First-principles data

Ta at the Nb position (Ta_Nb) in NbWO₄ in No. 187 (1 in every 4 substituted) was studied in PBE+D3(BJ), where its electronic density of states near the Fermi level (within about 0.4 eV) equals 0.331 states/eV per atom. Within PBE+D3(BJ), a sheet of Re3S4Cl in P-1 (2 layers) is found to have a cleavage energy Ecl of 0.40 J/m^2.